Calculated properties

Compound, Space group, System, measured, Theory, Remark, Result
In7Ir2Ca, "I4/mmm, No. 139", "neutral vacancy on the In sublattice (12-fold site), relative to the pure elements, supercell of 30 atoms", -, r²SCAN+rVV10, -, defect formation energy 1.3 eV
Ti6O, "Cmmm, No. 65", "(100) surface, t_film = 8.8 Å", -, PBEsol, -, calculated band gap 0.0 eV
Cs6AlSb3, P21/m, "(010) surface, 9.7 Å film", -, PET-OMat-S (machine-learned potential), -, surface formation energy 0.2 J m-2
TaAs (tantalum monoarsenide), "P63/mmc, No. 194", "(11-20) surface, t_film = 10.0 Å", -, HSE06, -, calculated band gap 0.0 eV
HgAg2SiSSe3, "Cm, No. 8", "As replacing S, 1 in every 4 substituted", -, HSE06, -, substitution energy E_sub 1.6 eV
FeMnB3, "Cmcm, No. 63", -, -, LDA, -, magnetic moment per atom 0.7 Bohr magnetons per atom
WPtNi2, I-4m2, -, -, EAM (force field), -, wavenumber of the lowest-lying optical phonon at the Brillouin zone centre (negative if imaginary) 117.6 cm^-1
In5AsSb4, R-3m, "(11-20) surface, 6.3 Å film", -, rev-vdW-DF2, doubtful: it includes the strain energy of another functional's geometry, surface formation energy 0.5 J m-2
Pb2Tl2Se3, "P-1, No. 2", "Bi replacing Pb, 1 in every 8 substituted", -, PBEsol, -, substitution energy E_sub 0.7 eV
GaIn5Y6, "C2/m, No. 12", "neutral vacancy on the Y sublattice (next to 1 Ga, 7 In and 6 Y), 36-atom simulation cell", -, r2SCAN, -, density of electronic states g(E) within roughly 0.4 eV on either side of the Fermi level 0.544 states/eV per atom
PdTe4, "P-1, No. 2", "neutral vacancy on the Pd sublattice, 30-atom simulation cell", -, rVV10, -, "avg. 1NN radial relaxation around the defect (+ outward, − inward) -0.254 Å; greatest distance moved by any host atom 0.867 Å"
SbSe2, "R-3m, No. 166", -, -, r²SCAN+D3(BJ), -, V/N 27 Å3/atom
GaMnGe, "P4/nmm, No. 129", -, "ordered moment 1.66 μB (Cu2Sb type, for Mn, M(I) site)", AM05, -, density of electronic states g(E) within roughly 0.4 eV on either side of the Fermi level 0.604 states/eV per atom; spin polarization near EF -2.98 %; highest spin moment of any atom 2.353 μB
Nb3SBr7, P3m1, "sheet, 2 layers", -, r²SCAN+D3(BJ), doubtful, electron affinity (EA) 6.0 eV
CsSnSb, C2/m, "(110) surface, 8.4 Å film", -, r²SCAN+SOC, doubtful: it includes the strain energy of another functional's geometry, surface formation energy 0.3 J m-2
RuCuBr6, "C2/m, No. 12", "sheet, 1-layer", -, rVV10, -, VBM depth below vacuum 6.2 eV
Y2PbTe4, P-1, "neutral Te vacancy (4-fold site), 35-atom cell", -, PBEsol, "doubtful: the moment doesn't fit the electron count, so bands are partly filled on this k-mesh", net μ_spin per cell 0.973 μB; highest spin moment of any atom 0.103 μB
MoZr2Ge2, "P4/mbm, No. 127", "(100) surface, t_film = 6.8 Å", -, vdW-DF3-opt2, -, density of electronic states g(E) within roughly 0.2 eV on either side of the Fermi level 1.044 states/eV per atom
Al2Au7Mg, "Fmmm, No. 69", "Ag replacing Au (11-fold site), 1 in every 21 substituted", -, HSE06, -, density of electronic states g(E) within roughly 0.4 eV on either side of the Fermi level 0.250 states/eV per atom
Cu2Sn3, R-3c, "(0001) surface, 5.2 Å film", -, BEEF-vdW, doubtful: it includes the strain energy of another functional's geometry, surface formation energy 0.6 J m-2
TiCoAl, Cmcm, "(001) surface, 6.0 Å film", -, optB86b-vdW, -, calculated band gap 0.0 eV
AuRb2K3O2Te, "P-4m2, No. 115", -, -, MACE-MPA-0 (machine-learned potential), -, "speed of sound (shear waves, polycrystal) 1.795 km/s; Debye temperature from elastic constants 187.1 K"
Ti6TaIn5, Cmmm, "(010) surface, 19.7 Å film", -, PET-OMAD-S (machine-learned potential), -, surface formation energy 1.2 J m-2
Ga4NP3, "P3m1, No. 156", "neutral antisite P on the N sublattice, relative to the pure elements, supercell of 32 atoms", -, r²SCAN+D3(BJ), doubtful: it includes the strain energy of another functional's geometry, defect formation energy -1.2 eV
Pb3Zn2S5, C2/m, "(010) surface, 8.2 Å film", -, PBEsol, -, calculated min. direct gap 1.432 eV
ordered Na2Cd0.5Hg0.5SnSe4, "P-42m, No. 111", -, -, PBEsol, -, V/N 25 Å3/atom
cubic monocalcium silicate perovskite, -, "Pd replacing Ca, 1 in every 8 substituted", -, DD-r²SCANH, -, net μ_spin per cell 2 μB; highest spin moment of any atom 1.623 μB
SnGeSi, Imma, "(010) surface, 6.3 Å film, hydrogen-capped", -, HSE06, -, electron affinity (EA) 3.5 eV
Ag6BiSbS4Se4, P1, -, -, PBEsol, -, V/N 25 Å3/atom
Ni2AuCuSn4, P-3m1, "(10-10) surface, 10.5 Å film", -, GAM, -, calculated band gap 0.0 eV
K2Li2SSe, P4mm, "neutral Li vacancy, 24-atom cell", -, PBEsol, -, net μ_spin per cell 0.995 μB; highest spin moment of any atom 0.174 μB
TlCr5Se8, P-1, "Ti substituting for Cr (site 1 of 3), 1 in 10", -, HSE06, doubtful, calculated width of the largest electronic gap close to EF 0.826 eV